First-principles data

With r2SCAN+rVV10, we obtain for a C atom (in C2H5; bonded to 3 H and C) of the adsorbed product of the step Ge-H* + ZnEt2 → Ge-Et* + ZnHEt on H-covered Ge(100)-p(2×1) with all dimers doubly occupied (one H per dimer Ge) (adsorption density 0.78 nm⁻²) (remark: the product may have lower forms) a bond length C-H of 1.09 Å, a bond length C-C of 1.52 Å and a height above the adsorbate-free surface's top heavy atom of 1.9 Å.
Calculations on MgZnO$_{2}$ (Pmc21) with Ce replacing 12.5% of the Mg atoms, i.e. 2.6×10²¹ Ce atoms per cm³ (ordered alloy, periodically repeated neutral dopants, lattice constants fixed at the undoped r2SCAN values, no SOC) with r2SCAN meta-GGA (remark: not checked against measurements) yield a magnetic moment per dopant of 1.1 μB, a magnetic moment on Ce of 0.92 μB and a magnetic moment on Ce's neighbors of -0.03 μB.